Calculated properties

compound & space group & system & method & remark & result & measured \\
\hline
GaAl3As4 & Pm & - & DFT-PBEsol & without LO-TO splitting & highest Γ-point phonon frequency 359 1/cm & - \\
tetragonal Ti3Zn2Ga & P4/mmm & under biaxial strain of +0.75% in the (001) plane & AM05 & - & density of states within about 0.2 eV of the Fermi energy 0.951 states/eV per atom; E(ε) − E(0) 0.717 meV atom⁻¹; mean in-plane stress σ∥ (positive = tensile) 0.935 GPa & - \\
tetragonal Ni2CuIn & P4/mmm & - & DFT-PBEsol & without LO-TO splitting & highest Γ-point phonon frequency 250 1/cm & - \\
PbMgBiH & P4/nmm & on the lattice of BaMgBiH & DFT (r2SCAN) & - & average nearest-neighbor distance 2.782 angstrom; ⟨d⟩ from the Pb site to its 4 NNs 2.536 angstrom & - \\
rhombohedral NbS2 & R-3m & 1.5 GPa & r2SCAN+D3(BJ) & - & cell volume per atom 19.2 Å3/atom & - \\
orthorhombic Ti3PtB4 & Pmmm & - & BLYP & doubtful: it includes the strain energy of another functional's geometry & formation enthalpy -0.93 eV per atom & - \\
orthorhombic Ga3AlPAs3 & Pmm2 & - & DFT (r2SCAN) & - & cell volume per atom 22.1 Å3/atom & - \\
AuRhO2 & P63/mmc & - & RPA@r2SCAN & - & formation enthalpy -0.60 eV per atom & - \\
monoclinic Cs3RbAu2HCl & Pm & - & DFT (r2SCAN) & - & cell volume per atom 41.9 Å3/atom & - \\
tetragonal MgCdSi2Sb4 & I-4 & - & hybrid DFT (HSE06) & - & crystal density 4.682 g/cm³; average nearest-neighbor distance 2.644 angstrom; lattice constant a 6.356 angstrom; c 11.94 angstrom; average bond length from Sb to its 4 closest atoms 2.702 angstrom & - \\
ottemannite (Sn2S3) & Pnma & uniaxial [010] strain of +0.5% & DFT-PBEsol & - & calculated band-gap energy 0.39 eV & unstrained Sn2S3 (Pnma): band gap = 1.09 eV \\
tetragonal Ti2Mo2Rh & I4/mmm & - & rSCAN & - & density of states within about 0.2 eV of the Fermi energy 0.428 states/eV per atom & - \\
Zn4Mg2Se4TeS & Cm & - & PET-MAD-S 1.6 (machine-learned potential) & - & bulk elastic modulus 54 GPa & - \\
rhombohedral CuScAl4O8 & R3m & - & HSEsol & doubtful & directionally averaged hole effective mass (harmonic mean) 5.081 mₑ & - \\
trigonal K4SeSO6 & P3m1 & under biaxial strain of -3% in the (0001) plane & hybrid DFT (HSE06) & - & calculated direct gap Eg,dir 5.904 eV & - \\
orthorhombic Al3CuNi2 & Imma & - & SevenNet-0 (machine-learned potential) & - & bulk elastic modulus 116 GPa & - \\
orthorhombic Y2ScRh3Ni3In3 & Imm2 & under biaxial strain of +0.5% in the (010) plane & DFT-PBEsol & without LO-TO splitting & highest Γ-point phonon frequency 231 1/cm & - \\
orthorhombic GeSiO4 & Cmmm & under biaxial strain of +1.6% in the (010) plane & PBEsol on HSE06 bands+SOC & - & isotropic average of the electron mobility at T = 300 K 405.7 cm² V⁻¹ s⁻¹; average electron mobility in the strained plane at 300 K 429.2 cm² V⁻¹ s⁻¹; out-of-plane electron mobility at 300 K under in-plane strain 358.7 cm² V⁻¹ s⁻¹ & - \\
LiGaTe2 & P3m1 & - & WC & - & calculated band-gap energy 0.00 eV & LiGaTe2 (chalcopyrite, I-42d): band gap = 2.31 eV \\
cubic ScNi4Au & F-43m & uniaxial [111] strain of +2.4% & DFT-PBEsol & - & density of states within about 0.2 eV of the Fermi energy 1.079 states/eV per atom; E(ε) − E(0) 5.355 meV atom⁻¹; uniaxial normal stress (compression negative) 5.584 GPa & - \\
monoclinic MnRuAs4 & P2/m & - & PBEsol+DMFT & - & largest long-lived d-shell local moment in the paramagnetic state 1.279 μB; largest instantaneous d-electron local moment 2.194 μB; effective mass enhancement 2.582 & - \\
Cs2BaZn2Se3S & Cm & - & hybrid DFT (HSE06) & - & crystal density 4.430 g/cm³; average nearest-neighbor distance 2.778 angstrom; lattice constant a 16.97 angstrom; unit-cell parameter b 4.335 angstrom; c 8.957 angstrom; angle between the a and c axes of the conventional cell 114.0 degrees & - \\
monoclinic Mg2Pd3As & C2/m & - & DFT-PBEsol & - & density of states within about 0.4 eV of the Fermi energy 0.365 states/eV per atom; highest zone-center phonon frequency of the computed cell 297.5 1/cm & - \\
monoclinic CsSbO2 & C2/c & - & DFT (LDA) & - & cell volume per atom 21.9 Å3/atom & - \\
cubic PdAl2F6 & Fm-3m & - & TASK & - & electron band mass 2.37 mₑ & - \\
cubic Li2CuBi & F-43m & - & DFT (r2SCAN) & - & crystal density 7.005 g/cm³; average nearest-neighbor distance 2.804 angstrom; lattice constant a 6.476 angstrom; ⟨d⟩ from the Bi site to its 8 NNs 2.804 angstrom & - \\
rhombohedral NiWF6 & R-3 & - & hybrid DFT (HSE06) & - & largest atomic spin magnetic moment 1.792 μB & - \\
cubic MgScCuSn & F-43m & constrained to the MgScPdSn lattice & DFT (r2SCAN) & doubtful & density of states within about 0.2 eV of the Fermi energy 0.373 states/eV per atom; average Fermi velocity 4.832 10⁵ m/s & - \\
ZrWTi2 & Fm-3m & - & DFT-PBEsol & - & cell volume per atom 17.0 Å3/atom & - \\
rhombohedral Na2LiAg3C6 & R32 & - & DFT (LDA) & - & calculated direct gap Eg,dir 2.384 eV & - \\
tetragonal Ba2BeN2 & I4/mmm & - & hybrid DFT (HSE06) & - & calculated band-gap energy 1.71 eV & - \\
monoclinic RbAgZnS2 & C2/c & - & DFT (r2SCAN) & without LO-TO splitting & highest Γ-point phonon frequency 332 1/cm & - \\